Simulation summary

We ran non-SCC DFTB (tight binding) on orthorhombic tridymite (SiO2) (C222_1, orthorhombic) (+3% uniaxial strain along [010], other dimensions held) and found that its E_strain is 3.713 meV/atom and its applied uniaxial stress (σ > 0 for tension) is 2.933 GPa.
We ran GGA-PBEsol on LiGaW2O8 (P2/c) and found that its calculated min. direct gap is 3.225 eV.
We ran GGA-PBEsol on tetragonal perovskite SrHfO3 (+4.5% biaxial strain in the (001) plane) and found that its calculated band gap is 3.71 eV. As measured, unstrained SrHfO3 (cubic perovskite, Pm-3m) has a band gap of 6.1 eV.
When cubic BaTiO3 (Pm-3m) (-1% biaxial strain in the (111) plane) is calculated with MACE-MPA-0+D3(BJ) (machine-learned potential), the E_strain is 3.220 meV/atom and the direction-averaged in-plane stress σ_ip (positive for tension) is -4.080 GPa.
When rhombohedral AsNiO3 (R-3c, rhombohedral) is calculated with revPBE (remark: not the ground state), the D(E) averaged from about 0.2 eV below to about 0.2 eV above E_F is 0.350 states/eV per atom, the electron spin polarization in an energy window around E_F is -41.60 % and the highest spin moment of any atom is 1.360 μ_B.
When trigonal InGaAlSb3 (P3m1, trigonal) is calculated with GGA-PBEsol, the V/N is 30.8 Å³/atom.
When trigonal WTiSeTe3 (P3m1, trigonal) (at 1 GPa) is calculated with rev-vdW-DF2, the wavenumber of the lowest-lying optical phonon at the Brillouin zone centre (negative if imaginary) is 25.40 cm⁻¹.
We ran r2SCAN+D3(BJ) on tetragonal InGa2Al2As5 (I-4m2, tetragonal) and found that its harmonic mean of the directional hole effective masses is 0.176 m₀.
When D022 VNi3 is calculated with GGA-PBEsol, the D(E) averaged from about 0.2 eV below to about 0.2 eV above E_F is 0.690 states/eV per atom and the mean Fermi velocity ⟨v_F⟩ is 2.637 10⁵ m/s.
We ran r²SCAN on tetragonal SrCaPb2O6 (P4/mmm, tetragonal) and found that its calculated band gap is 0.00 eV.
We ran GGA-PBE on rhombohedral Li2TaVO6 (R3, rhombohedral) (on the lattice of Li2TaNbO6) and found that its mean nearest-neighbor separation is 1.863 Å and its average nearest-neighbor distance at the 6-coordinate V site is 1.957 Å.
We ran SevenNet-l3i5 (machine-learned potential) on InGa2SbAs2 (P3m1) and found that its wavenumber of the lowest-lying optical phonon at the Brillouin zone centre (negative if imaginary) is 42.56 cm⁻¹.